First-principles data

non-crystalline InGaZnO$_4$, O atom (bonded to 2 In, 1 Ga and 1 Zn; 3.47 Å from the defect) at an O vacancy (charge +2; the missing O was bonded to 1 In and 3 Zn; nearest metals Zn at 2.0 Å, Zn at 2.1 Å, In at 2.3 Å, Zn at 2.6 Å and In at 3.2 Å) by r2SCAN (remark: not checked against measurements; a learned potential made the glass; without the cell's charged background, about 0.2 eV higher per unit of positive charge; with the core hole its sign may differ) → initial-state O 1s core-level binding energy shift relative to the O average in the defect-free film -0.03 eV, initial-state chemical shift of the O 1s XPS binding energy from the same atom's defect-free value 0.07 eV